Task: estimate the B3LYP result for orthorhombic Pb4Hf2TiSnO12 (space group Imm2) (remark: doubtful: it includes the strain energy of another functional's geometry).
Answer: energy of mixing from Pb2HfTiO6 and Pb2HfSnO6 in the Amm2 structure -0.306 meV/atom